Calculated properties

1. BaSrSi(110) slab (No. 216), 5.5 Å thick film: MS-B86bl VBM depth below vacuum 2.26 eV
2. HFeO2 (P1), neutral O vacancy (site 4 of 4), 32-atom cell: PBEsol+DMFT largest local d moment surviving at long times in the paramagnet 4.718 Bohr magnetons, largest instantaneous d-shell magnetic moment 4.743 Bohr magnetons
3. Ra2TeF2(100) slab (No. 139), 8.9 Å thick film: r²SCAN+D3(BJ)-ATM CBM depth below vacuum 1.56 eV
4. VNbO4(001) slab (No. 88), 5.1 Å thick film: BEEF-vdW (remark: doubtful: it includes the strain energy of another functional's geometry) E_surf 0.34 J m-2